{"formula": "Cs2U2O7", "sg": "C2/m", "case": "(001) surface, ending in Cs over O", "xc": "DFT-r2SCAN", "specific surface energy [J/m²]": 0.3}
{"formula": "Hf4ZrN5", "sg": "I4/m", "case": "(100) surface, ending in HfN over HfN and ZrN", "xc": "DFT-r2SCAN", "specific surface energy [J/m²]": 2.1}
{"formula": "Pb3ZrTi2O9", "sg": "Pmm2", "case": "(110) surface, ending in half a plane of O over PbTiO, 2 O and PbZrO", "xc": "DFT-r2SCAN", "specific surface energy [J/m²]": 0.8}
{"formula": "Y7Pt2Se2", "sg": "Imm2", "case": "(100) surface, ending in Y7Pt2Se2 over Y7Pt2Se2", "xc": "DFT-r2SCAN", "specific surface energy [J/m²]": 1.2}
{"formula": "KHTeOF4", "sg": "P21", "case": "(001) surface, ending in O over HF", "xc": "DFT-r2SCAN", "specific surface energy [J/m²]": 0.2}
{"formula": "CaIr₂B₂ (010) surface", "sg": "Fddd", "case": "terminated by B over CaIr₂", "xc": "DFT-r2SCAN", "specific surface energy [J/m²]": 2.0}
{"formula": "Heusler Fe₂MnSi (110) surface", "case": "terminated by Fe₂MnSi over Fe₂MnSi", "xc": "DFT-r2SCAN", "specific surface energy [J/m²]": 2.3}
{"formula": "Pd(SeO₃)₂ (001) surface", "sg": "P2₁/c", "case": "terminated by O over Se", "xc": "DFT-r2SCAN", "specific surface energy [J/m²]": 0.7}
{"formula": "orthorhombic KCdF3", "sg": "Pnma", "case": "(100) surface, ending in 2 F over K", "xc": "DFT-r2SCAN", "specific surface energy [J/m²]": 0.5}
{"formula": "ZrFe₂Si₂ (001) surface", "sg": "I4/mmm", "case": "terminated by a half-occupied layer of Zr over Si", "xc": "DFT-r2SCAN", "specific surface energy [J/m²]": 2.2}
{"formula": "Sc6GeS5", "sg": "C2/m", "case": "(131) surface, ending in Sc6GeS5 over Sc6GeS5", "xc": "DFT-r2SCAN", "specific surface energy [J/m²]": 0.7}
{"formula": "LaMnSi (001) surface", "sg": "P4/nmm", "case": "terminated by La over Si", "xc": "DFT-r2SCAN", "specific surface energy [J/m²]": 0.6}
{"formula": "Ca₂Pd₆Ge (100) surface", "sg": "C2/m", "case": "terminated by CaPd₂ over Pd", "xc": "DFT-r2SCAN", "specific surface energy [J/m²]": 1.2}
{"formula": "CaCu₂Sn₂ (100) surface", "sg": "C2/m", "case": "terminated by a half-occupied layer of Ca over Sn", "xc": "DFT-r2SCAN", "specific surface energy [J/m²]": 0.8}
{"formula": "C₆H₁₆Ag₂Cl₄N₂ (100) surface", "sg": "P2₁/c", "case": "terminated by Ag over Cl", "xc": "r2SCAN+rVV10", "specific surface energy [J/m²]": 0.3}
{"formula": "CaCd₂P₂ (10-11) surface", "sg": "P-3m1", "case": "terminated by Cd over P", "xc": "DFT-r2SCAN", "specific surface energy [J/m²]": 0.5}
{"formula": "wolframite-type scandium tantalate (001) surface", "case": "terminated by O over O and ScTa", "xc": "DFT-r2SCAN", "specific surface energy [J/m²]": 1.6}
{"formula": "body-centered cubic niobium metal (211) surface", "case": "terminated by a half-occupied layer of Nb over Nb", "experimental value": "Nb (Im-3m): mean surface energy = 2.21 J/m² (at melting point, in vacuum, zero creep)", "xc": "DFT-r2SCAN", "specific surface energy [J/m²]": 2.4}
{"formula": "Zr₄NbGa₃ (100) surface", "sg": "I4/mcm", "case": "terminated by Zr over Ga", "xc": "DFT-r2SCAN", "specific surface energy [J/m²]": 1.9}
{"formula": "ScHf6N8", "sg": "Fm-3m", "case": "(110) surface, ending in half a plane of Hf4N4 over ScHf2N4", "xc": "DFT-r2SCAN", "specific surface energy [J/m²]": 2.6}
{"formula": "beta-ammonium lithium sulfate (010) surface", "sg": "Pna2₁", "case": "terminated by H over H, NO and 2 H", "xc": "DFT-r2SCAN", "specific surface energy [J/m²]": 0.3}
{"formula": "NiGaCr₄S₈ (110) surface", "sg": "F-43m", "case": "terminated by S (out of CrS₂) over CrS (out of CrS₂), NiGaCr₂S₄ and CrS₂", "xc": "DFT-r2SCAN", "specific surface energy [J/m²]": 0.9}
{"formula": "tetragonal Nb₃Si (001) surface", "case": "terminated by Nb over Nb and NbSi", "xc": "DFT-r2SCAN", "specific surface energy [J/m²]": 2.6}
{"formula": "Bi2Te3-type In2Te3", "sg": "R-3m", "case": "(11-26) surface, ending in Te over In and Te", "xc": "r2SCAN+rVV10", "specific surface energy [J/m²]": 0.5}
{"formula": "Ca₂CuFeO₃S (100) surface", "sg": "P4/nmm", "case": "terminated by Ca₂CuFeO₃S over Ca₂CuFeO₃S", "xc": "DFT-r2SCAN", "specific surface energy [J/m²]": 0.9}
{"formula": "ordered SrSe₀.₅S₀.₅ (110) surface", "sg": "P4/mmm", "case": "terminated by Sr₂SeS over Sr₂SeS", "xc": "r2SCAN+rVV10", "specific surface energy [J/m²]": 0.5}
{"formula": "Ba₂Pd₅In₄ (010) surface", "sg": "Fmmm", "case": "terminated by a half-occupied layer of Ba₂Pd over 2 In", "xc": "DFT-r2SCAN", "specific surface energy [J/m²]": 0.8}
{"formula": "ordered W₀.₅Mo₂.₅Al (001) surface", "sg": "P-4m2", "case": "terminated by a half-occupied layer of Mo over Mo₂Al", "xc": "DFT-r2SCAN", "specific surface energy [J/m²]": 3.0}
{"formula": "Ca2V2O7", "sg": "P-1", "case": "(100) surface, ending in O over O and O", "xc": "DFT-r2SCAN", "specific surface energy [J/m²]": 0.6}
{"formula": "Ba5In2Al2IrO13Cl", "sg": "P63/mmc", "case": "(10-10) surface, ending in Ba4Al2O3Cl over 2 O", "xc": "DFT-r2SCAN", "specific surface energy [J/m²]": 0.9}
{"formula": "Pd3B", "sg": "P6322", "case": "(0001) surface, ending in half a plane of B over 3 Pd", "xc": "DFT-r2SCAN", "specific surface energy [J/m²]": 1.5}
{"formula": "TiCoB₃ (001) surface", "sg": "Cmcm", "case": "terminated by TiCoB₃ over TiCoB₃", "xc": "DFT-r2SCAN", "specific surface energy [J/m²]": 3.6}